Computed values

1. Sr2Pd3Sb4 in P-4m2, No. 115: WC density of states within about 0.2 eV of the Fermi energy 0.413 states/eV per atom
2. KSmSe2 in R-3m, No. 166: PBEsol+SOC density of states within about 0.2 eV of the Fermi energy 2.064 states/eV per atom, largest single-site spin moment (m_max) 5.154 μB, highest atom-resolved orbital moment m_L in absolute value 1.986 μB
3. Sr2RhCoSi2 in P-4m2, No. 115, +3.6% biaxial strain in the (001) plane: DFT (LDA) density of states within about 0.2 eV of the Fermi energy 0.782 states/eV per atom
4. IrCo5 in P-62m, No. 189, +1.2% shear strain between [1-100] and [0001]: DFT-PBEsol density of states within about 0.2 eV of the Fermi energy 1.219 states/eV per atom, spin polarisation near the Fermi level -8.61 %, largest single-site spin moment (m_max) 1.653 μB, energy relative to the unstrained structure 0.573 meV atom⁻¹, shear component of the stress tensor 1.376 GPa
5. ε-W2C: DFT-HSE06 density of states within about 0.2 eV of the Fermi energy 0.434 states/eV per atom
6. Pd3InSn2 in P4mm, No. 99: r2SCAN+rVV10 density of states within about 0.2 eV of the Fermi energy 0.246 states/eV per atom
7. Mn2CoGe in P4/mmm, No. 123, -1.5% biaxial strain in the (001) plane: HSE12 (remark: doubtful: it relaxed to a cell whose proportions differ from the given one's by over 8%) density of states within about 0.2 eV of the Fermi energy 0.204 states/eV per atom, spin polarisation near the Fermi level 12.39 %, largest single-site spin moment (m_max) 4.321 μB, energy relative to the unstrained structure 3.530 meV atom⁻¹, average in-plane normal stress (+ tensile, − compressive) -2.486 GPa
8. FeCoNi2 in I4/mmm, No. 139, +2.4% biaxial strain in the (001) plane: DFT-r2SCAN density of states within about 0.2 eV of the Fermi energy 0.617 states/eV per atom, average electron speed at the Fermi level 4.056 10⁵ m/s, spin polarisation near the Fermi level -55.24 %, largest single-site spin moment (m_max) 3.019 μB, energy relative to the unstrained structure 11.12 meV atom⁻¹, average in-plane normal stress (+ tensile, − compressive) 6.358 GPa
9. YGe2 in I4_1/amd, No. 141: DFT-PBEsol density of states within about 0.2 eV of the Fermi energy 0.337 states/eV per atom
10. CaIr2In2 in I4/mmm, No. 139, +2% uniaxial strain along [001]: DFT-r2SCAN density of states within about 0.2 eV of the Fermi energy 0.427 states/eV per atom, energy relative to the unstrained structure 2.378 meV atom⁻¹, axial stress under uniaxial loading (tensile positive) 1.688 GPa
11. FeSi in P2_1/c, No. 14, +1.6% uniaxial strain along [100], other dimensions held: vdW-DF2 density of states within about 0.2 eV of the Fermi energy 0.915 states/eV per atom, spin polarisation near the Fermi level -46.76 %, largest single-site spin moment (m_max) 0.945 μB, energy relative to the unstrained structure 2.915 meV atom⁻¹, axial stress under uniaxial loading (tensile positive) 4.885 GPa
12. P3-NaVS2: DFT-PBEsol (remark: not the ground state) density of states within about 0.2 eV of the Fermi energy 1.039 states/eV per atom, average electron speed at the Fermi level 0.843 10⁵ m/s, spin polarisation near the Fermi level 98.72 %, largest single-site spin moment (m_max) 1.811 μB
13. SrPdAgAsSb in P4/nmm, No. 129: MS-B86bl density of states within about 0.2 eV of the Fermi energy 0.405 states/eV per atom
14. Co3Pd5 in P4/mmm, No. 123: TM density of states within about 0.2 eV of the Fermi energy 0.869 states/eV per atom, spin polarisation near the Fermi level -64.22 %, largest single-site spin moment (m_max) 2.041 μB
15. Cd3In in Pm-3m, No. 221, +1.6% biaxial strain in the (001) plane: DFT-HSE06 density of states within about 0.2 eV of the Fermi energy 0.299 states/eV per atom, average electron speed at the Fermi level 16.11 10⁵ m/s
16. Ir5Ni in Cmmm, on the lattice of Co5Ni: DFT-r2SCAN density of states within about 0.2 eV of the Fermi energy 0.823 states/eV per atom
17. HfMnCoSn in F-43m, on the lattice of TiMnCoSn: DFT (LDA) density of states within about 0.2 eV of the Fermi energy 0.222 states/eV per atom, average electron speed at the Fermi level 1.764 10⁵ m/s, largest single-site spin moment (m_max) 0.000 μB
18. NbTi2SSe5 in P3m1, No. 156, +2% biaxial strain in the (0001) plane: vdW-DF density of states within about 0.2 eV of the Fermi energy 0.451 states/eV per atom
19. Co3GaAl2In in C2/m, -4.5% biaxial strain in the (001) plane: DFT-PBEsol density of states within about 0.2 eV of the Fermi energy 0.542 states/eV per atom, spin polarisation near the Fermi level -0.62 %, largest single-site spin moment (m_max) 0.283 μB, average in-plane normal stress (+ tensile, − compressive) -18.38 GPa
20. Hf2IrSi2 in P4/mbm, No. 127, +4.5% shear strain between [100] and [001]: DFT-PBEsol density of states within about 0.2 eV of the Fermi energy 0.415 states/eV per atom, energy relative to the unstrained structure 13.22 meV atom⁻¹, shear component of the stress tensor 5.830 GPa
21. Lu4SiGeS2 in Cmmm, No. 65: OFR2 density of states within about 0.2 eV of the Fermi energy 0.172 states/eV per atom
22. MnIr3Al2 in P-3m1, No. 164: vdW-DF-C09 density of states within about 0.2 eV of the Fermi energy 0.362 states/eV per atom, spin polarisation near the Fermi level 86.59 %, largest single-site spin moment (m_max) 3.444 μB
23. AgCu2Al in Pm, No. 6, +1.2% uniaxial strain along [010]: rSCAN density of states within about 0.2 eV of the Fermi energy 0.267 states/eV per atom
24. MoCu5 in P-62m, on the lattice of MoPd5: MS-B86bl density of states within about 0.2 eV of the Fermi energy 0.650 states/eV per atom